Calculated properties

reduced-density amorphous InGaZnO₄ (ρ = 4.75 g cm⁻³), In atom (neighbours O at 2.05, 2.09, 2.10 and 2.16 Å; H at 2.25 Å; nearest metal Ga at 3.23 Å; 2.25 Å from the defect) at an O vacancy holding one H (charge 0; as H on metal; the missing O was bonded to 2 In and 1 Ga; nearest metals Ga at 1.6 Å, In at 2.3 Å, In at 3.2 Å, Ga at 3.3 Å and In at 3.6 Å)
functional: HSE06 on r²SCAN geometries
remark: a learned potential made the glass; this form is never the stable one in HSE06
atomic s spin population ρs in the PAW sphere: 0.011 electrons
p-projected spin density integrated over the atomic PAW sphere: 0.006 electrons
d-projected spin population within the atomic PAW sphere: 0.001 electrons